According to PET-MAD-S 1.6 (machine-learned potential), Ba8Mg2InSn [I4/mmm, #139] has a formation energy of -0.27 eV/atom.
At the PET-OMat-S (machine-learned potential) level, RuSb [Pnma, #62] shows a formation energy of -0.10 eV/atom.
At the r2SCAN+SOC level, NaPoSe2 [I41/amd] (remark: doubtful: it includes the strain energy of another functional's geometry) shows a formation energy of -0.59 eV/atom.
According to r²SCAN, Y2GeCl2 [R-3m] (remark: doubtful: it includes the strain energy of another functional's geometry) has a formation energy of -1.93 eV/atom.
At the SevenNet-0 (machine-learned potential) level, LaSeO3F [P-1] shows a formation energy of -2.44 eV/atom.
According to SevenNet-0 (machine-learned potential), Mg2Nb2O7 [C2/m, #12] has a formation energy of -2.67 eV/atom.
According to SevenNet-0 (machine-learned potential), Ti3VMo4Pd4 [I4mm, #107] has a formation energy of -0.44 eV/atom.
At the WC level, ordered Cd0.6Zn0.4Te0.8Se0.2 [Cm, #8] shows a formation energy of -0.34 eV/atom.
At the GGA-PBEsol level, Ti3FeCoIr [I4/mmm, #139] shows a formation energy of -0.59 eV/atom.
Measurements on Cu3AsSe4 (I-42m) find a formation enthalpy of -157.2 kJ/mol (298 K, EMF). According to MS-B86bl, Cu3AsSe4 [P-43m, #215] has a formation energy of -0.07 eV/atom.
According to r²SCAN, CaPd3Au2 [R-3m] has a formation energy of -0.40 eV/atom.
At the GGA-PBEsol level, ordered Hf0.5Zr0.5B2 [P6/mmm, #191] shows a formation energy of -1.08 eV/atom.
At the SevenNet-l3i5+D3(BJ) (machine-learned potential) level, InGeS3 [P-31m, #162] shows a formation energy of -0.54 eV/atom.
According to LDA, CsMo3S3 [P6_3/m, #176] (remark: doubtful: it includes the strain energy of another functional's geometry) has a formation energy of -0.95 eV/atom.
At the SevenNet-0 (machine-learned potential) level, Ca3Ga4Al2 [C2/m] shows a formation energy of -0.46 eV/atom.
According to GGA-PBEsol, ordered Sr2InAu3Sn3.5Ge0.5 [I-42m, #121] has a formation energy of -0.53 eV/atom.
At the r2SCAN+D3(BJ) level, an ultrathin sheet of BiIn3Sb2Te9 [Cm, #8] (1 layer) shows a formation energy of -0.22 eV/atom.
According to LAK, PtCoNi2Ge4 [Pm, #6] (remark: doubtful: it includes the strain energy of another functional's geometry) has a formation energy of -0.16 eV/atom.
According to GGA-PBEsol, BaMgGe [Pnma, #62] has a formation energy of -0.54 eV/atom.
According to LDA, an ultrathin sheet of Ni2Al2Se5 [P-3m1, #164] (1 layer) (remark: not the ground state; doubtful: it includes the strain energy of another functional's geometry) has a formation energy of -0.51 eV/atom.
At the PET-OMat-S (machine-learned potential) level, HfZrNi2Ge2 [Pmn21] shows a formation energy of -0.76 eV/atom.
According to PET-MAD-S 1.6 (machine-learned potential), Pt5Ag [P4/mmm] has a formation energy of 0.00 eV/atom.
According to vdW-DF3-opt2, ZrTaSi [P4/nmm, #129] (remark: doubtful: it includes the strain energy of another functional's geometry) has a formation energy of -0.70 eV/atom.
According to TM, SrAs2Se3S [P1, #1] has a formation energy of -0.69 eV/atom.